First-principles data

Li-Au-Ga compound Li2AuGa [F-43m], monocrystalline with (111) top facet, current flow in the plane of that facet and normal to [10-1], zero surface specularity / r²SCAN + a Boltzmann size-effect model (remark: not checked against measurements; its bulk resistivity comes from a calculation that missed its lab check) / electrical resistivity at T = 295 K for a square cross-section interconnect line with 5 nm width 25.5 μΩ cm / electrical resistivity at T = 295 K for a square cross-section interconnect line with 10 nm width 16.8 μΩ cm / electrical resistivity at T = 295 K for a square cross-section interconnect line with 20 nm width 12.5 μΩ cm
gas-phase reaction Zr(NMe2)3(OCH2CF3) → Zr(NMe2)3 + OCH2CF3 / ωB97M-V//PBE0-D3(BJ) (remark: not checked against measurements) / ΔH_diss(298 K) of the bond 503.9 kJ mol⁻¹ / G(products) − G(reactants) at 298 K and 1 bar 449 kJ mol⁻¹ / G(products) − G(reactants) at 500 K and 1 bar 408 kJ mol⁻¹ / G(products) − G(reactants) at 700 K and 1 bar 367 kJ mol⁻¹
gas-phase abstraction Cu(iPr-amd) + H → Cu(CH3CH(CH2)NC(CH3)NCH(CH3)CH3) + H2, iPr-amd: N,N'-diisopropylacetamidinate / ωB97M-V//ωB97X-D3(BJ) / Eckart transmission coefficient for the highest-energy transition state at 100 °C 4 / Eckart transmission coefficient for the highest-energy transition state at 200 °C 2.4 / Eckart transmission coefficient for the highest-energy transition state at 300 °C 1.9 / Eckart transmission coefficient for the highest-energy transition state at 400 °C 1.6
shorted FeCAP made of (111)-oriented Pca21 HfO2 and (0001)-oriented, nitrogen-terminated WN electrodes, 6 cation layers, mismatch taken up by straining the NiAs-type WN, abrupt interfaces, no domain walls, P = 0 taken at cubic fluorite / RPBE on r²SCAN+rVV10 geometries (remark: not checked against measurements; the electrode is strained by up to 5.0%; an electrode reconstructed) / through-thickness electric field in the film (positive along P, negative against it) 5.6 MV/cm
orthorhombic (Pca2_1) Hf0.5Zr0.5O2(111) ferroelectric capacitor with Ru(0001) electrodes at zero bias, 6 cation planes thick, ordered alloy, hcp Ru strained to fit the film, abrupt single-domain model, polarization counted from cubic fluorite, with Si in place of all the outermost cations at its top interface, polarized toward the top interface, at the interface that the polarization points away from / r²SCAN+rVV10 (remark: not checked against measurements; the film became distorted at an interface) / height of the first electrode layer above the film's outermost cations 2.89 Å / electrode rumpling (first atomic layer) 0.15 Å / total Bader charge in the interface-side half of the electrode slab 1.41 e/nm² / average Bader charge per O atom in the film's outermost O layer -1.24 e / maximum height of the film's O atoms above its outermost cation plane 0.98 Å
tetragonal P42/nmc phase of HfO2 with 12.5% of its cations replaced by Si atoms clustered on adjacent sites, variable-cell relaxation to zero stress, Hf28Si4O64 supercell / DFT-LDA (remark: the same calculation in r2SCAN+rVV10 missed its lab check; the tetragonal cell is distorted, and is tetragonal only on average) / mean static dielectric constant at fixed strain 31.3 / smallest principal static relative permittivity, strain-clamped 19.6 / second-largest principal static permittivity at constant strain 31.8 / greatest principal value of the static relative permittivity tensor at zero strain change 42.5
gaseous MoCp2F2⁻, rearranged, anion of: bis(cyclopentadienyl)difluoromolybdenum / ωB97M-V//ωB97X-D3(BJ) / GS spin multiplicity 4
TiN(111) with a complete O monolayer at the would-be N positions and 1/3 ML of H bound to O, O atom (in CH3O3S, which has no bond to the surface; bonded to S; accepting an H bond from O; one of 3 alike) of reacted MeSO3H (split into CH3O3S (with no bond to the surface) and H (on O)), coverage = 1.08/nm2 / r²SCAN on r²SCAN+rVV10 geometries (remark: an idealized termination; other products may be lower; the hole is probably overscreened in this small cell) / O Bader charge (core-hole state, incl. hole charge) -0.75 e / ΔN_Bader of the adsorbate (core-hole state minus ground state, overestimates charge transfer) 0.18
LaScO3 crystallized in a perovskite lattice, (110) film, +2% biaxial epitaxial strain, Pnma / r²SCAN+rVV10 (remark: not checked against measurements) / E(strained) − E(stress-free) 28.7 meV per formula unit / mean in-plane stress (positive for tension) 4.0 GPa
amorphous oxide of In and Zn in the atomic ratio 5:1, H atom (of a hydroxyl; nearest O at 1.002 and 1.72 Å; its O has In at 2.10 Å (which has 4 O), In at 2.29 Å (6 O), In at 2.38 Å (6 O)) at interstitial H (charge +1; as a hydroxyl; nearest metals In at 2.5 Å, In at 2.7 Å, In at 2.8 Å, In at 2.8 Å and In at 2.9 Å) / LAK on r²SCAN geometries (remark: such values missed their lab check, which had only other elements; a learned potential made the glass) / ²H NMR quadrupolar coupling parameter C_Q 0.189 MHz / asymmetry ηQ of the quadrupole coupling tensor 0.04
monoclinic hafnia [P21/c], Pd-for-Hf substitution (PdHf), energetically preferred configuration in each charge state / HSE06 hybrid DFT (remark: not checked against measurements) / relaxation volume for q = -2, EF at the VBM 5.4 Å3 / relaxation volume for q = -2, EF at the CBM 5.2 Å3 / strain derivative of the defect formation energy, dE_f/dε, for biaxial tension in the (001) plane, q = -2, EF at the VBM -209 meV/% / strain coefficient of the formation energy for uniaxial stress along [100], tension positive, charge state q = -2, EF = VBM -81 meV/%
an adatom of Co on free-standing monolayer h-BN / r²SCAN+rVV10 + spin-orbit coupling (remark: such values missed their lab check) / E(+/0) - E_VBM 1.15 eV / CTL (+1/0) w.r.t. vacuum -4.89 eV / E(0/−) - E_VBM 4.43 eV / CTL (0/-1) w.r.t. vacuum -1.61 eV
amorphous SiO2 with 4.1 OH per nm², band of the symmetric C-H stretch of CH3 bonded to Si (3 modes per cell) at the reacting site after the step O-H* + SiMe3(OEt) → O-SiMe3* + EtOH, 1.5 nm² cell / r²SCAN+rVV10 (remark: one small patch, and a learned potential made the glass; the product may have lower forms) / average interatomic distance in the bonds that stretch 1.094 Å / bond-parallel Cartesian force constant k∥ between the two bonded atoms 30.1 eV/Å²
β-silicon nitride [P63/m], Ge-vacancy pair (GeSi–VN), charge -2, spin 1/2, on the N site with 3 Si at a mean 1.74 Å, about Cs symmetry, nucleus: Si with 3 N at 1.75 to 1.80 Å and 1 Ge at 2.43 Å, 2.43 Å from the atom with the most spin, mean of 2 alike / HSE06 hybrid DFT / local spin population from Voronoi analysis 0.118 electrons / PAW-sphere s spin population of the atom 0.017 electrons / p-orbital spin population in the atom's PAW sphere 0.024 electrons / Nd↑ − Nd↓ in the atom's PAW sphere 0.006 electrons
gaseous WOCl4(AsH3), name: (arsine)tetrachlorooxotungsten / ωB97X-D3(BJ) / q_Hirshfeld(W) 0.59 e / q_Hirshfeld(O) -0.23 e / Hirshfeld charge on each Cl atom -0.14 e / Hirshfeld charge on the arsine ligand 0.18 e
amorphous-phase InGaZnO4, Ga atom (bonded to 5 O; 2.33 Å from the defect) at interstitial H (charge -1; as a hydroxyl; nearest metals Ga at 2.3 Å, In at 2.8 Å, In at 2.9 Å, In at 3.2 Å and In at 3.3 Å) / r2SCAN meta-GGA (remark: not checked against measurements; a learned potential made the glass; it may ionize in a larger cell; metals trap two of the electrons, and in HSE06 such forms are almost never as stable as charge +1; without the cell's charged background, about 0.2 eV higher per unit of positive charge; with the core hole its sign may differ) / initial-state ΔBE(Ga 1s) vs. the Ga mean in the defect-free film 0.08 eV / initial-state gallium 1s core-electron binding energy minus that of the same atom without the defect 0.06 eV
reaction [SiO(OH)3]⁻ + C4H6O5 ⇌ [Si(C4H4O5)(OH)3]⁻ + H2O in aqueous solution, ligand, in any protonation state: L-malate / PBE0-D3(BJ)/SMD//B3LYP-D4 with 12 explicit outer waters (remark: not checked against measurements, and ωB97M-V/SMD's mean absolute error on binding constants is 1.8 log units) / log10(Keq) at T = 25 °C 3.6
tetragonal germania, Ru-for-Ge substitution (RuGe), energetically preferred configuration in each charge state / HSE06 hybrid DFT (remark: not checked against measurements) / relaxation volume for q = +1, EF at the VBM 4.2 Å3 / relaxation volume for q = +1, EF at the CBM 12.7 Å3
an O vacancy with added N near the interface of amorphous SiO2 on amorphous InGaZnO4, 1.6 Å into the amorphous SiO2 from interface 1 / HSE06 hybrid DFT (remark: one site in one model) / spin-only total magnetic moment of the supercell, charge state 0 1 μ_B / distance from the N atom to its nearest bonded neighbor, Si, in the 0 charge state 1.741 Å / IAO atomic charge of N for the defect in charge state 0 -0.88 e / Hirshfeld spin population of the most spin-polarized atom, N, charge state 0 0.71 μ_B
amorphous HfO2 film between (110)-oriented tungsten electrodes, Hf atom (bonded to 4 O at 2.00 to 2.04 Å and 1 W at 3.18 Å; 2.5 Å into the amorphous HfO2 from the electrode's outer plane) in a stack / r2SCAN meta-GGA (remark: one small model of the interface; the stack has a lower, rebuilt form) / ground-state Bader charge of Hf 2.36 e / number of screening electrons drawn onto the core-hole atom in states within roughly 1 eV of the Fermi energy 0.57
bare (110) face of RuAl, O atom (in C5MoO5; bonded to C, and to Ru of the surface; one of 2 alike) of reacted Mo(CO)6 (split into C5MoO5 (on Al and Ru) and CO (on Al and Ru)), coverage = 1.00/nm2 / RPBE ΔSCF on r²SCAN+rVV10 geometries (remark: its lab check passed, but had no case like this; other products may be lower) / Fermi-referenced O 1s XPS binding energy calibrated to a single measured peak 530.81 eV
decomposition of adsorbed COH to adsorbed OH and adsorbed atomic carbon on the Ru(10-15) surface / rev-vdW-DF2 (remark: this method missed its lab check) / intrinsic activation energy of the surface step, from the adsorbed reactant 0.37 eV
gas-phase reaction WO2F2 + NH3 → WO2F(NH2) + HF / ωB97M-V//PBE0-D3(BJ) (remark: not checked against measurements) / reaction enthalpy at 298 K 31.8 kJ mol⁻¹ / G(products) − G(reactants) at 298 K and 1 bar 33 kJ mol⁻¹ / G(products) − G(reactants) at 500 K and 1 bar 33 kJ mol⁻¹ / G(products) − G(reactants) at 700 K and 1 bar 32 kJ mol⁻¹
Si30C10O55H30 model of organosilicate glass (SiCOH) with a methyl-to-silicon ratio of 1:3, one triplet O2 molecule, site of lowest insertion energy in one supercell, nearest atom of the unperturbed glass 2.71 Å from its center, tightest contact O–H 2.76 Å / PBE0-D3(BJ) on r²SCAN+rVV10 geometries (remark: not checked against measurements; the glass is a bond-switching model; the search can miss sites where the gas takes an electron or reacts) / E_sol (vs. free gas, < 0 if bound) -0.19 eV
purple plague [Fm-3m], N at an interstitial site (N(i)), ground-state site, N source: NH3, by-product: H2 / r²SCAN+rVV10 on rescaled r²SCAN geometries (remark: not checked against measurements) / solution energy without ZPE correction 2.26 eV / impurity solution energy after r2SCAN zero-point correction 1.82 eV
a-SiCN:H with 39 at.% H (modeled as Si36N22C28H54), one Ne atom / transition-state theory on r²SCAN on r²SCAN+rVV10 geometries (remark: not checked against measurements; the glass is a bond-switching model; uncertain by an order of magnitude or more; a real film may be far more permeable) / log₁₀[P/(mol m⁻¹ s⁻¹ Pa⁻¹)] for the dilute gas at 25 °C, 5-cell median -17.2 / log₁₀[P/(mol m⁻¹ s⁻¹ Pa⁻¹)] for the dilute gas at 200 °C, 5-cell median -15.8 / log₁₀[P/(mol m⁻¹ s⁻¹ Pa⁻¹)] for the dilute gas at 400 °C, 5-cell median -15.1
Cl dopant at the O site of amorphous Ga-Zn-O with cation ratio Ga:Zn = 1:5 / DD-PBE0 (remark: a learned potential made the glass; not checked against measurements; some of its traps are shallow in r2SCAN, and may ionise in a larger cell) / site-to-site standard deviation of the +1/-1 thermodynamic transition level 0.45 eV
reaction of the F⁻ ion with SiH2(SiH3)-H (a cluster model of Si) in water that breaks the Si-H bond, microsolvated by 3 extra waters, 1 mol/L etchant, associative route / PBE0-D3(BJ)/SMD//B3LYP-D4 (remark: this method missed its lab check) / free energy of activation ΔG_act (25 °C, max. rise from reactants or any prior minimum) 106.6 kJ mol⁻¹ / log10 of the pseudo-first-order Eyring rate constant per bond in s⁻¹ at 25 °C and 1 mol/L etchant -5.9
amorphous Al2O3 with 7.2 OH per nm², tricarbonyl(cycloheptatriene)molybdenum adsorbed on a full inhibitor layer of aniline (bound by aniline + OH* → C6H6N* + H2O; 4.5 per nm²), 1.11 nm² cell, gas at 10 Pa / transition-state theory on r²SCAN+rVV10 (remark: not checked against measurements; one patch of a glass that a learned potential made; the slab has a lower form; with estimated vibrations) / log10 of the equilibrium site occupancy (fraction of sites) by the intact molecule at 250 °C, neglecting reactions -9.2
molybdenum disilicide [I4/mmm], Pd-for-Si substitution (PdSi) / PBEsol + defect scattering theory (remark: not checked against measurements; only the initial slope, as a whole at.% may add far less; may not be converged with the cell's size) / isotropic average of the dilute-limit defect resistivity per at.% 162 μΩ cm per at.%
wurtzite beryllium oxide, Cl-for-O substitution (ClO), defects of charge +1 at 1×10²⁰ cm⁻³, no scattering by free electrons or holes, mean over crystal directions / HSE06 (partly with r²SCAN force constants) + T-matrix and Boltzmann transport (remark: the same calculation in r2SCAN missed its lab check on dopants that give free carriers) / lattice thermal conductivity at 300 K with defect scattering from the mass difference only 255 W/(m·K)
wurtzite aluminum nitride, C-for-N substitution (CN), neutral defect, S = 1/2, concentration 1 × 10²⁰ cm⁻³, directionally averaged / PBEsol (partly with r²SCAN force constants) + T-matrix and Boltzmann transport (remark: the same calculation in r2SCAN missed its lab check; leaves out scattering by the defect's spin or reorientation; from a small supercell, whose images affect the defect strongly; rough, as a distortion around the defect is nearly unstable; the force constants are rough; sensitive to a small gap between the defect's levels) / κ_lat at 300 K with boundary scattering (L = 20 nm) 29.0 W/(m·K) / κ_lat at 300 K with boundary scattering (L = 100 nm) 60.5 W/(m·K) / κ_lat at 300 K with boundary scattering (L = 1000 nm) 87.4 W/(m·K)